SevenNet-l3i5+D3(BJ) (machine-learned potential) gives ordered Mg0.5Hg0.5Se0.75Te0.25 [No. 156] a lowest zone-center optical phonon frequency (negative if imaginary) of 17.60 cm^-1. GFN1-xTB (tight binding) gives As1 B2 P1 [No. 160] ((2,2) superlattice) a cell volume per atom of 13 Å³/atom. DFT-LDA predicts that beta1-Cu3Al [No. 225] (remark: without LO-TO splitting) has a maximum zone-center phonon frequency (no LO-TO splitting) of 300 cm^-1. SevenNet-0+D3(BJ) (machine-learned potential) gives GaBNAs [P-6m2] (at 2 GPa) (remark: doubtful: it relaxed to a cell whose proportions differ from the given one's by over 8%) a cell volume per atom of 14 Å³/atom.